Calculated properties

Mn_Ni at the Σ3 (111)[1-10] STGB in CsCl-type NiAl, X_Ni substitutional at the GB, distance to GB plane 1.2 Å, one X atom per 0.57 nm²; DFT (r2SCAN) (remark: not checked against measurements); energy change on moving the solute from a substitutional site in bulk NiAl to the segregation site: 0.02 eV